Computed values

Na3Sc(BO3)2 (space group P21/c) / r²SCAN, of the electrons alone, at long wavelengths / index of refraction 1.696 / linear birefringence 0.102
cubic perovskite KPaO3 / r²SCAN, of the electrons alone, at long wavelengths / index of refraction 2.027 / linear birefringence 0.000
Ba3Te2O9 (space group P63/mmc) / r²SCAN, of the electrons alone, at long wavelengths / index of refraction 1.891 / linear birefringence 0.019
NaOH·H2O (space group Cc) / r²SCAN, of the electrons alone, at long wavelengths / index of refraction 1.465 / linear birefringence 0.061
MnSiP (space group Aea2) / r²SCAN, of the electrons alone, at long wavelengths / index of refraction 4.659 / linear birefringence 0.315
vanadium pentoxide (space group P-4m2) / r²SCAN, of the electrons alone, at long wavelengths / index of refraction 2.423 / linear birefringence 0.399 [expt.: V2O5 (Pmmn): refractive index 2.42]
sodium hexafluorozirconate (space group P-31m) / r²SCAN, of the electrons alone, at long wavelengths / index of refraction 1.426 / linear birefringence 0.005
ordered Cs0.5Na0.5O (space group P63/mmc) / r²SCAN, of the electrons alone, at long wavelengths / index of refraction 1.703 / linear birefringence 0.193
BaB2O4 (space group R3c) / r²SCAN, of the electrons alone, at long wavelengths / index of refraction 1.640 / linear birefringence 0.117 [expt.: refractive index 1.66 (β, single crystal), size of the birefringence 0.11 (β)]
Sr2ScO2(AsO4) (space group Cmc21) / r²SCAN, of the electrons alone, at long wavelengths / index of refraction 1.785 / linear birefringence 0.105
Cs2Mg2W3O12 (space group P213) / r²SCAN, of the electrons alone, at long wavelengths / index of refraction 1.686 / linear birefringence 0.000
Mg2TaCu3P4 (space group P-42m) / LDA, of the electrons alone, at long wavelengths / index of refraction 3.253 / linear birefringence 0.162